Computed values

Ti3MoC4 in R-3m | HSE06 | density of states within about 0.4 eV of the Fermi level: 0.208 states/eV per atom